Calculated properties

1. Mg2Sc2MoWO8 (space group C2/m), +1.5% uniaxial strain along [010]: HSE06 (remark: not the ground state; doubtful: two programs disagree under PBEsol) maximum site-projected spin moment 1.696 Bohr magnetons, total energy per atom referenced to zero strain 1.789 meV atom⁻¹
2. ZrTa2AlC2 (space group P63/mmc): PBEsol electrical resistivity at 300 K 18 μΩ-cm
3. KBeSb (space group P-6m2, no. 187): AM05 average volume per atom 28 Å^3/atom
4. Zn2ScSn (space group P4/mmm, no. 123): r2SCAN electrical resistivity at 300 K 11 μΩ-cm
5. Mg3Sc2Ru (space group P4/mmm): r2SCAN unit cell dimension a 3.239 Å, c lattice constant 11.98 Å, ρ_calc 3.488 g cm⁻³, average nearest-neighbor distance 2.929 Å
6. Mg2Sn2P3As (space group C2, no. 5), (001) plane strained biaxially by +1.5%: HSE06 calculated direct band gap 1.772 eV, total energy per atom referenced to zero strain 3.548 meV atom⁻¹, mean biaxial stress (tension positive) 1.470 GPa
7. hcp Al (space group P63/mmc, no. 194), applied [1-100]–[0001] shear of +3.6%: r²SCAN-L N(E) within ~0.2 eV of E_F 0.410 states/eV per atom, average electron speed at the Fermi level 14.08 10⁵ m/s, shear stress 0.878 GPa
8. Sr2Zn2GeSn (space group P-6m2, no. 187): optB88-vdW average volume per atom 27 Å^3/atom
9. Ga (space group R-3m): PBEsol min. optical phonon freq. at Γ (imag. as negative) 21.66 cm^-1
10. KFeO6Cl (space group P312, no. 149): PBE0 (remark: without LO-TO splitting) highest optical phonon frequency at Γ 853 cm^-1
11. V2BC (space group Amm2, no. 38): r2SCAN N(E) within ~0.2 eV of E_F 0.487 states/eV per atom, average electron speed at the Fermi level 4.086 10⁵ m/s
12. Rb2CdF2I2 (space group I4/mmm, no. 139): PBEsol Hill-averaged shear modulus G_H 8.82 GPa, polycrystalline Young's modulus (Hill) 22.59 GPa, elastic stiffness c11 40.84 GPa, elastic stiffness c12 25.82 GPa, elastic stiffness c13 4.74 GPa